Simulation summary

Task: estimate the GLLB-SC result for monoclinic GeH3BCl5NSi (P2_1/m) (at a pressure of 1 GPa).
Answer: electron effective mass m* 2.96 m_0

Q: What does r2SCAN+D3(BJ) give for ScBr2I (C2/m) (-1.2% biaxial strain in the (001) plane)?
A: The electron effective mass m* is 1.19 m_0.